Calculated properties

r2SCAN+rVV10 gives a shorted capacitor of polar (Pca21) Hf0.5Zr0.5O2 (001) between Mo(110) electrodes (8 cation planes thick, ordered alloy, bcc Mo strained to fit the film, abrupt single-domain model, polarization counted from cubic fluorite, with 1/6 O added for each outermost cation at its top interface, polarized away from the top interface, at the interface that the polarization points toward) (remark: not checked against measurements) an areal density of Hf(film)–Mo(electrode) contacts of 13.9 per nm², a shortest Hf(film)–Mo(electrode) distance of 2.80 angstrom and an avg. contact length, film Hf to electrode Mo of 3.26 angstrom.